| Crystal | Symmetry | Theory | Remark | Enthalpy of formation [eV/atom] |
|---|---|---|---|---|
| ZrMnZnCu3 | R3m | PBEsol | - | -0.08 |
| Co3 Fe1 Pd4 Pt1 | Cm, #8 | HSE06 | doubtful: it includes the strain energy of another functional's geometry | -0.33 |
| Ga1 Ni1 Pt1 Sc1 | P-6m2, #187 | PBEsol | - | -0.82 |
| Ag4 Co3 Ir1 Te8 | R-3m, #166 | PBEsol | - | -0.02 |